DFT results

| compound | symmetry | method | remark | formation enthalpy [eV/atom] | expt. |
|---|---|---|---|---|---|
| rhombohedral In4Ga3P7 | No. 160 | GGA-PBEsol | - | -0.26 | - |
| tetragonal Ta3RuCd2 | No. 123 | GGA-PBEsol | - | 0.11 | - |
| tetragonal TiAl2Si | No. 119 | RPA@r2SCAN | - | -0.37 | - |
| Cd3HgTe4 | R3m | DFT-LDA | doubtful: it includes the strain energy of another functional's geometry | -0.16 | - |
| MgPb2SnS4 | P2/m | SCAN | - | -0.78 | - |
| trigonal Th2N2Se | No. 164 | GGA-PBEsol | - | -2.02 | - |
| rhombohedral K2MgC2O6 | No. 166 | TPSS | doubtful: it includes the strain energy of another functional's geometry | -1.90 | - |
| trigonal CsAg5Bi2 | No. 156 | PET-MAD-S 1.6 (machine-learned potential) | - | 0.02 | - |
| tetragonal CaPtN | No. 123 | RPA@r2SCAN | - | -0.66 | - |
| rhombohedral Sn2Si3 | No. 166 | PBEsol+SOC | doubtful: it includes the strain energy of another functional's geometry | 0.15 | - |
| rutile GeO2 | - | SCAN+rVV10 | - | -1.93 | formation enthalpy = -580 kJ/mol (tetragonal, 298 K) |
| tetragonal Sr4ZnMg | No. 123 | MACE-MPA-0 (machine-learned potential) | - | -0.08 | - |
| rhombohedral CoFeO3 | No. 161 | MS1 | doubtful: it includes the strain energy of another functional's geometry | -1.42 | - |
| rhombohedral FrOsF6 | No. 166 | r2SCAN+D3(BJ)-ATM | - | -2.41 | - |
| monoclinic Ti2MoSi2 | No. 12 | PET-MAD-S 1.6 (machine-learned potential) | doubtful: it relaxed to a cell whose proportions differ from the given one's by over 8% | -0.38 | - |
| tetragonal SrAgF4 | No. 140 | GGA-PBEsol | - | -2.51 | - |
| monoclinic AlInV2O8 | No. 12 | r²SCAN | - | -2.60 | - |
| NbMo5PtAl | Pmm2 | PET-MAD-S 1.6 (machine-learned potential) | - | -0.27 | - |
| RhCu2Al | F-43m | r²SCAN | - | -0.41 | - |
| orthorhombic ScGaAl | No. 51 | PET-MAD-S 1.6 (machine-learned potential) | - | -0.55 | - |
| trigonal CsZnBiF6 | No. 149 | PET-MAD-S 1.6 (machine-learned potential) | - | -2.68 | - |
| PbSn4S5 | R-3m | vdW-DF2 | - | -0.62 | - |
| tetragonal MgSnSi2Sb4 | No. 82 | GGA-PBEsol | - | 0.15 | - |
| trigonal W3SnS7Se | No. 156 | HSE06+D3(BJ) | doubtful: it includes the strain energy of another functional's geometry | -0.67 | - |